First-principles data

We ran LDA on Ba1 Ca1 Mg1 Te3 (Cmcm) ((100)-plane biaxial strain: -1.5%) and found that its theoretical band gap is 1.36 eV. We ran GW (G₀W₀@HSE06) on As1 Ca1 Li1 (P6$_3$/mmc) and found that its theoretical band gap is 2.22 eV. When Cd5 Mg1 Te7 Zn1 (Cm) (external pressure of 4 GPa) is calculated with HSE12, the theoretical band gap is 2.38 eV. We ran HSE06 on Ca2TlInBr5Cl (P1) and found that its theoretical band gap is 4.32 eV. When Al1 N1 ((11$\bar{2}$0)-plane biaxial strain: -2.25%) is calculated with PBE0, the theoretical band gap is 6.50 eV. Experiment gives unstrained Al1 N1 (P63mc) a band gap of 6.0 eV (direct). We ran HSE06 on F6 K3 Na1 Rb2 (C2) and found that its theoretical band gap is 7.08 eV. We ran LDA on As1 Ga1 In1 P1 (P3m1) and found that its theoretical band gap is 0.27 eV. When As2 Bi3 La6 Sb1 (C2/m) (external pressure of 3 GPa) is calculated with LDA, the theoretical band gap is 0.00 eV. When C1 Co1 V2 (R3m) is calculated with MS2, the theoretical band gap is 0.00 eV. We ran DD-r²SCANH on K2 S2 Sr1 (P$\bar{3}$m1) and found that its theoretical band gap is 4.57 eV. When Ga4 S2 Se1 Te1 (Cm) ((100)-plane biaxial strain: -1%) is calculated with HSE06+D3(BJ), the theoretical band gap is 1.82 eV. When SrGa3 (R-3m) is calculated with HSE06, the theoretical band gap is 0.00 eV. We ran PBEsol on As1 Ti1 Zr1 (I4/mmm) (external pressure of 5 GPa) and found that its theoretical band gap is 0.00 eV. We ran r²SCAN on Br1 Ca4 I1 N2 (R$\bar{3}$m) and found that its theoretical band gap is 2.75 eV. We ran HSE06 on Nb2 O8 Sn1 Sr1 (C2/m) and found that its theoretical band gap is 5.74 eV. We ran HSE06 on LaAuAl5 (P4/mmm) and found that its theoretical band gap is 0.00 eV. We ran vdW-DF on C2 Hg1 O6 Sr1 (R$\bar{3}$) and found that its theoretical band gap is 2.42 eV. We ran PBE0-1/3 on double perovskite Ba$_2$HoSbO$_6$ ((001)-plane biaxial strain: -3%) (remark: not the ground state) and found that its theoretical band gap is 7.49 eV. We ran HSE06 on Cd1 Hg1 Se4 Zn2 (Cm) (uniaxially strained by -1% along [100]) and found that its theoretical band gap is 1.31 eV. When As2 Ba1 Hf1 O8 (C2/m) is calculated with HSE12+SOC, the theoretical band gap is 6.68 eV. We ran SCAN on MoN (Pm-3m) and found that its theoretical band gap is 0.00 eV. In experiments on MoN (hexagonal, ordered, P63mc), the band gap is 0 eV (a metal, no gap). We ran r²SCAN+rVV10 on CaInN (P4/nmm) and found that its theoretical band gap is 0.00 eV. When Ir2 Mg3 Rh1 Si3 (P$\bar{6}$2m) is calculated with PBEsol, the theoretical band gap is 0.00 eV. We ran HSE06 on Mg3 Nb2 O8 (R$\bar{3}$m) and found that its theoretical band gap is 6.21 eV. We ran vdW-DF2 on Zr2PbGeS6Se2 (Cm) (at 3 GPa) and found that its theoretical band gap is 0.45 eV. When AgInGa4TeS3Se4 (Cm) is calculated with B3LYP, the theoretical band gap is 1.62 eV. We ran HSE06 on Cs1 F6 I1 (R$\bar{3}$) and found that its theoretical band gap is 5.31 eV. When Mg2 S5 Se1 Sn4 (Pmm2) is calculated with r²SCAN (remark: doubtful: the gap is so narrow that the bands may be crossed or inverted), the theoretical band gap is 0.11 eV. We ran HSE06 on B3 Ba4 N6 Na1 (Im$\bar{3}$m) and found that its theoretical band gap is 3.13 eV. When F2 Hg1 (Pnma) is calculated with DD-r²SCANH, the theoretical band gap is 4.19 eV. We ran r²SCAN on Ga1 Mg1 Ni1 (Amm2) and found that its theoretical band gap is 0.00 eV. We ran r²SCAN+D4 on Cs2 F4 O1 S1 Te1 (Cm) and found that its theoretical band gap is 2.59 eV.